Computed values

| Compound | Space group | System | Functional | Remark | Result |
|---|---|---|---|---|---|
| CaNiN | P42/mmc | Mg substituting for Ni, 1 in 8 | r2SCAN+rVV10 | doubtful | total magnetization of the cell 2.82 μ_B |
| Cs$_{3}$MnCl$_{5}$ | I4/mcm | neutral V$_{Cs}$ (10-fold site), 36-atom cell | PBEsol | - | total magnetization of the cell 19 μ_B; max. atomic spin moment m$_{s}$ 4.134 μ_B |
| 3R-MoS$_{2}$ | R3m | Rh$_{Mo}$, 1 in 16 | r2SCAN+D3(BJ) | - | total magnetization of the cell 3 μ_B; max. atomic spin moment m$_{s}$ 0.605 μ_B |
| GaAl5PAs5 | R3 | neutral As vacancy (site 3 of 3), 24-atom cell | LAK | - | total magnetization of the cell 1 μ_B; max. atomic spin moment m$_{s}$ 0.201 μ_B |